Computed values

| crystal | system | functional | remark | result |
|---|---|---|---|---|
| 3C-SiC | lanthanum-on-carbon substitution (La(C)), charge +3, La relaxed off the site, no free-carrier scattering, 1e20 defects/cm³ | r2SCAN + T-matrix and Boltzmann transport | this method missed its lab check on dopants that give free carriers; may not be converged in the phonon mesh | LTC at 300 K with the defect modelled solely by its mass difference ΔM 184 W m-1 K-1 |
| cubic diamond (C) | indium on a lattice site (In(C)), charge +1, 2 unpaired electrons, no free-carrier scattering | PBEsol (partly with r2SCAN force constants) + T-matrix and Boltzmann transport | the same calculation in r2SCAN missed its lab check on dopants that give free carriers; leaves out scattering by the defect's spin or reorientation; rough, as its spin state depends on the k-points | lattice thermal conductivity κL (300 K, 1e17 defects/cm³) 2270 W m-1 K-1; phonon thermal conductivity at 300 K and a defect density of 1 × 10¹⁸ cm⁻³ 2020 W m-1 K-1; κph (T = 300 K, n_def = 1 × 10¹⁹ cm⁻³) 1210 W m-1 K-1; phonon thermal conductivity at 300 K and a defect density of 1 × 10²⁰ cm⁻³ 359 W m-1 K-1 |